Simulation summary

Within LDA, rhombohedral F1 I1 Te1 Zr1 [R3m, #160] (R3m atomic arrangement with 55% mixed pairs) (remark: doubtful: it includes the strain energy of another functional's geometry) is found to have an E_rel (reference: R3m ordering, 40% unlike pairs) of 7.662 meV per atom.
Within Stillinger-Weber (force field), trigonal ordered Cd0.5Hg0.5S0.5Te0.5 [P3m1, #156] is found to have a min. optical phonon freq. at Γ (imag. as negative) of 60.08 cm^-1.
Within rev-vdW-DF2, CrMoP2 [P-3m1] is found to have a DOS within ~0.4 eV of E_F of 0.571 states/eV per atom.
monoclinic C7H6P2 [P2_1, #4] was studied in HSE06+D3, where its a-axis lattice constant equals 8.172 Å, its b-axis lattice constant equals 5.949 Å, its c lattice constant equals 8.559 Å, its density ρ equals 1.368 g/cm3, its nearest-neighbor distance averaged over all atoms equals 1.210 Å and its β angle of the conventional unit cell equals 117.5 degrees.
Within PBEsol, hafnon (HfSiO4) (+0.75% [110] uniaxial strain) (remark: doubtful) is found to have an electron effective mass m* of 1.60 m0.
Within PBEsol, trigonal sodium silver fluoride (Na2AgF3) [P-3m1, #164] is found to have a static relative permittivity of 7.8.
tetragonal Fe-Pt-Zn compound FePt2Zn [P4/mmm, #123] (+2.4% (001) biaxial strain, out-of-plane dimension fixed) was studied in PBEsol, where its avg. in-plane stress (+ = tension) equals 10.05 GPa.
Na5TlFeO4 [Cc] was studied in PBE+U, where its enthalpy of formation equals -1.32 eV per atom.
Within PBEsol, tetragonal tungsten chromium oxide (WCrO6) [P4/nmm, #129] is found to have an a-axis lattice constant of 5.076 Å, a c lattice constant of 8.614 Å, a density ρ of 4.965 g/cm3 and a nearest-neighbor distance averaged over all atoms of 1.747 Å.
Within LDA, tetragonal uranium palladium antimonide (UPdSb2) [P4/nmm, #129] is found to have a DOS within ~0.4 eV of E_F of 1.854 states/eV per atom and a largest atomic spin magnetic moment of 1.711 Bohr magnetons.
Within HSE06, hexagonal strontium gold copper phosphide (Sr2AuCuP2) [P-6m2, #187] is found to have an elastic tensor component C44 of 37.64 GPa, a ν (Hill average) of 0.232, a polycrystalline longitudinal elastic wave velocity v_l of 4.534 km s⁻¹, a v_t (polycrystal) of 2.678 km s⁻¹ and an elastic Debye temperature θ_D of 314.7 K.
Rb2ZnS2 [Ibam] was studied in PBEsol, where its mean atomic volume equals 28.0 Å^3/atom.